DFT results

[r²SCAN] ordered Hf₀.₅Zr₀.₅N(10-14) surface [R-3m] (remark: on (10−14), O next to Zr, H to N): r2SCAN energy of H₂O fragments coadsorbed on neighboring sites = -0.78 eV
[r2SCAN+U] ZnMo2O4 [Fd-3m], neutral Zn vacancy, Zn-rich: defect formation energy = 3.33 eV